According to PBEsol, MgZnS2 (Cm) (+2.4% biaxial strain in the (001) plane) has an elastic strain energy of 7.681 meV atom⁻¹ and a direction-averaged in-plane stress σ_ip (positive for tension) of 2.660 GPa.
According to MACE-MPA-0 (machine-learned potential), the gallium aluminum nitride Ga₃AlN₄ (Amm2) (uniaxial [010] strain of +2%) has an elastic strain energy of 3.573 meV atom⁻¹ and a uniaxial stress (+ tensile, − compressive) of 5.010 GPa.
According to PBE, KScSTe (R3m) ([112̄0] axis strained by +1.5%, remaining dimensions unchanged) has an elastic strain energy of 1.318 meV atom⁻¹ and a uniaxial stress (+ tensile, − compressive) of 1.070 GPa.
At the MACE-MPA-0 (machine-learned potential) level, rutile-type iridium oxide (under biaxial strain of -0.75% in the (001) plane) shows an elastic strain energy of 1.537 meV atom⁻¹ and a direction-averaged in-plane stress σ_ip (positive for tension) of -3.005 GPa.
According to rigid-ion Morse (force field), rutile SnO2 (P42/mnm) (-1% biaxial strain in the (001) plane) has an elastic strain energy of 3.084 meV atom⁻¹ and a direction-averaged in-plane stress σ_ip (positive for tension) of -4.201 GPa.
At the SevenNet-0 (machine-learned potential) level, the hafnium niobium titanium oxide HfNbTi₂O₈ (P422) (under biaxial strain of -0.8% in the (100) plane) (remark: doubtful: the cells may differ in a second way, such as a distortion that only some of them made, so their differences needn't come from the stated change) shows an elastic strain energy of -1.760 meV atom⁻¹ and a direction-averaged in-plane stress σ_ip (positive for tension) of -0.647 GPa.
At the PBE+D3(BJ) level, HfSSe (R3m) ([11̄00] axis strained by +2.4%, remaining dimensions unchanged) shows an elastic strain energy of 5.409 meV atom⁻¹ and a uniaxial stress (+ tensile, − compressive) of 3.220 GPa.
According to PBE, Ni4SiGe3 (Pm) (+2.4% biaxial strain in the (010) plane) (remark: doubtful) has an elastic strain energy of 5.601 meV atom⁻¹.
According to EAM (force field), bcc tungsten (under biaxial strain of +0.75% in the (110) plane) has an elastic strain energy of 2.988 meV atom⁻¹ and a direction-averaged in-plane stress σ_ip (positive for tension) of 4.093 GPa.
According to GFN1-xTB (tight binding), InAl₃P₂As₂ (Pmm2) (under biaxial strain of +3% in the (010) plane) has an elastic strain energy of 14.04 meV atom⁻¹ and a direction-averaged in-plane stress σ_ip (positive for tension) of 3.339 GPa.
At the MACE-MPA-0 (machine-learned potential) level, B2 HfRu (Pm-3m) (-1% biaxial strain in the (110) plane) shows an elastic strain energy of 3.484 meV atom⁻¹ and a direction-averaged in-plane stress σ_ip (positive for tension) of -3.309 GPa.
At the PBEsol level, marcasite-type FeP2 (Pnnm) (+3% biaxial strain in the (001) plane) (remark: doubtful) shows an elastic strain energy of 34.31 meV atom⁻¹.
According to SevenNet-l3i5 (machine-learned potential), a two-dimensional structure of SnGe₃Se₄ (+0.8% equibiaxial in-plane strain) has an elastic strain energy of 0.688 meV atom⁻¹ and a mean in-plane 2D stress (positive = tensile) of 0.306 N/m.
At the GFN1-xTB (tight binding) level, Ga2TiO5 (C2/c) (+1.6% uniaxial strain along [010], other dimensions held) shows an elastic strain energy of 1.954 meV atom⁻¹ and a uniaxial stress (+ tensile, − compressive) of 3.858 GPa.
At the PBE+D3(BJ) level, FeTaP₂I₂ (P6̄m2) (biaxially strained by +1.6% in the (0001) plane, cell otherwise fixed) (remark: doubtful) shows an elastic strain energy of 5.098 meV atom⁻¹.
According to PBEsol, the Ca-Co-Zn compound CaCo₂Zn₉ (P6/mmm) (under biaxial strain of -1.2% in the (0001) plane) has an elastic strain energy of 2.310 meV atom⁻¹ and a direction-averaged in-plane stress σ_ip (positive for tension) of -1.878 GPa.